According to PBEsol, Hf2ZnC (P6_3/mmc, #194) has an elastic tensor component C33 of 218.1 GPa, an elastic tensor component C44 of 46.30 GPa, a Poisson's ratio (Hill) of 0.277, an aggregate compressional wave velocity VP of 4.455 km s⁻¹, a polycrystalline transverse sound velocity of 2.473 km s⁻¹ and a θD from elastic constants of 325.8 K.

According to PBEsol, Sc2Hf2N3 (C2/m, #12) has a heat of formation of -1.8 eV per atom.

According to r²SCAN, a (11-20) slab of ScO (scandium monoxide) (R-3m, #166) (9.8 Å thick film) has a work function of 2.7 eV.

According to PBEsol, IrNi5Cu2 (Immm, #71) has a volume per atom of 11 Å³/atom.